Computed values

Ni5Mn (space group Cmmm, #65) by r2SCAN+rVV10 => net magnetic moment 1.2 μB per atom
PdPt5Fe2 (space group I4/mmm) by HSEsol (remark: not the ground state) => net magnetic moment 1.3 μB per atom
tetragonal manganese mononitride, uniaxially strained by +3% along [110] by AM05 => net magnetic moment 0.0 μB per atom
MgFe2O3 (space group C2/m), at 3 GPa by DFT (r2SCAN) (remark: not the ground state) => net magnetic moment 0.0 μB per atom
MnTe (space group Cmc21), +2.4% uniaxial strain along [100] by optB88-vdW+U => net magnetic moment 0.0 μB per atom
CoCu2Pd2 (space group P3m1), at 16 GPa by DFT (PBEsol) => net magnetic moment 0.5 μB per atom
ZnCoCa2O2Se2 (space group P3m1, #156) by HLE17 (remark: not the ground state) => net magnetic moment 0.4 μB per atom
InNi3 (space group Pm-3m, #221) by hybrid DFT (HSE06) => net magnetic moment 0.3 μB per atom
In4Mn (space group Im-3m, #229) by PBEsol+SOC => net magnetic moment 0.0 μB per atom
SmNi2P2 (space group Fmmm), +3% biaxial strain in the (001) plane by PBEsol+SOC => net magnetic moment 0.0 μB per atom
SnAg2Co3 (space group C2/m, #12) by BEEF-vdW => net magnetic moment 0.9 μB per atom
Cu4Ti3 (space group I4/mmm, #139), uniaxially strained by -0.5% along [001] by hybrid DFT (HSE06) => net magnetic moment 0.1 μB per atom